DFT results

According to DFT (PBE), TaNbN2 [P-6] has a formation enthalpy of -1.2 eV per atom. At the r2SCAN meta-GGA level, cubic BaSnO3 [Pm-3m] (remark: doubtful: it includes the strain energy of another functional's geometry) shows a formation enthalpy of -2.5 eV per atom. According to DFT (PBE), tetragonal BeHgS₂ [No. 123] has a formation enthalpy of 0.1 eV per atom. At the DFT (PBE) level, NiCu2Al [R-3m] (remark: doubtful: it includes the strain energy of another functional's geometry) shows a formation enthalpy of 0.0 eV per atom. At the rVV10 level, monoclinic PtNi₃GeSi₃ [No. 6] shows a formation enthalpy of -0.4 eV per atom. According to AM05, GeSb2S4 [I-4m2] has a formation enthalpy of -0.1 eV per atom. At the DFT (PBE) level, hexagonal SmFeCo₃B [No. 191] shows a formation enthalpy of -0.3 eV per atom. At the rev-vdW-DF2 level, rhombohedral AgAuReCl₆ [No. 146] shows a formation enthalpy of -0.5 eV per atom. According to MACE-MPA-0 (machine-learned potential), monoclinic LuInSi₂O₇ [No. 5] has a formation enthalpy of -2.9 eV per atom. At the r2SCAN meta-GGA level, trigonal CoCu₂ [No. 164] (remark: doubtful: it includes the strain energy of another functional's geometry) shows a formation enthalpy of 0.1 eV per atom. According to DFT (PBEsol), monoclinic CoNi₃Ge₂Si₂ [No. 6] has a formation enthalpy of -0.5 eV per atom. According to DFT (PBE), PtRuNi2Si4 [Pm] has a formation enthalpy of -0.6 eV per atom. At the MACE-MPA-0 (machine-learned potential) level, orthorhombic PtRu₃Ge₂Si₂ [No. 38] shows a formation enthalpy of -0.3 eV per atom. At the LAK level, hexagonal Nb₃GeS₄O [No. 187] (remark: doubtful: it includes the strain energy of another functional's geometry) shows a formation enthalpy of -0.7 eV per atom. According to DFT (PBE), monoclinic HfZrSn₂O₈ [No. 12] has a formation enthalpy of -2.6 eV per atom. According to LAK, W3ReO12 [Amm2] (remark: doubtful: it includes the strain energy of another functional's geometry) has a formation enthalpy of -2.2 eV per atom. According to DFT (PBEsol), trigonal ordered Cd₀.₅Zn₀.₅O [No. 156] has a formation enthalpy of -1.2 eV per atom. According to vdW-DF-cx, monoclinic ScBN₂ [No. 12] (remark: doubtful: it includes the strain energy of another functional's geometry) has a formation enthalpy of -1.5 eV per atom. At the DFT (PBE) level, hexagonal PtZn [No. 194] (remark: doubtful: it includes the strain energy of another functional's geometry) shows a formation enthalpy of -0.3 eV per atom. At the DFT (PBEsol) level, monoclinic Pd₂Ni₂GeSi₃ [No. 6] shows a formation enthalpy of -0.5 eV per atom. At the DFT (PBEsol) level, SbGaAlP3 [Imm2] shows a formation enthalpy of -0.1 eV per atom. According to DFT (PBE), tetragonal PdCoSi₂ [No. 99] has a formation enthalpy of -0.4 eV per atom. According to DFT (PBEsol), TiZrTaV [Pmm2] has a formation enthalpy of 0.1 eV per atom. According to r²SCAN+D3(BJ), cubic AsTe [No. 225] has a formation enthalpy of 0.1 eV per atom. At the DFT (PBE) level, orthorhombic Fe₂PtPd [No. 47] shows a formation enthalpy of -0.1 eV per atom. At the PET-OMat-S (machine-learned potential) level, Hf2Zr5N7 [C2/m] (C2/m order with 48% unlike pairs) shows a formation enthalpy of -1.8 eV per atom. At the DFT (PBE) level, tetragonal SmNi₄B₄ [No. 86] shows a formation enthalpy of -0.4 eV per atom. At the DFT (PBE) level, WCrSe4 [P-6m2] (remark: doubtful: it includes the strain energy of another functional's geometry) shows a formation enthalpy of -0.5 eV per atom. At the PW91 level, tetragonal RuRhGa₂ [No. 123] (remark: doubtful: it includes the strain energy of another functional's geometry) shows a formation enthalpy of -0.4 eV per atom. At the RPBE level, SnSi7C8 [P3m1] (remark: doubtful: it includes the strain energy of another functional's geometry) shows a formation enthalpy of 0.0 eV per atom. At the MACE-MPA-0 (machine-learned potential) level, monoclinic Cu₃In₂AlO₆ [No. 12] shows a formation enthalpy of -1.5 eV per atom. According to DFT (PBE), CdCoC2S6 [R-3] has a formation enthalpy of 0.1 eV per atom.